Calculated properties

## aluminum nitride, C on the N site, charge +1, spin 1, about C1 symmetry, nucleus: Al with 3 N at 1.86 to 1.89 Å and 1 C at 1.97 Å, 1.97 Å from the atom with the most spin
DD-PBE0 on HSE06 geometries results
remark: the isotropic part lacks core polarization
²⁷Al Fermi contact coupling A$_{iso}$: -21.8 MHz
²⁷Al anisotropic hyperfine constant b (A∥ = a + 2b): 1.13 MHz